With RPBE//rev-vdW-DF2, we obtain for the decomposition of surface-bound Si2H6 to surface-bound SiH3SiH2 and H on Mo(110) with 5.3 coadsorbed Cl atoms per nm² (simulation cell of 1.12 nm² in the surface plane) (remark: the layer rearranges into a higher form than its reference, and a lower one may exist; an adsorbate has partly split; an adsorbed state may be short-lived; the top lies below the separated reactants or products) a reverse activation barrier from the separately adsorbed products of -0.11 eV. With RPBE//rev-vdW-DF2, we obtain for CN* → C* + N* on C-precovered Rh(111) (4.0 C atoms/nm²) (simulation cell of 1.01 nm² in the surface plane) a reverse activation barrier from the separately adsorbed products of 1.55 eV and an energy of the transition state less that on the clean surface, both relative to the gas of 0.77 eV.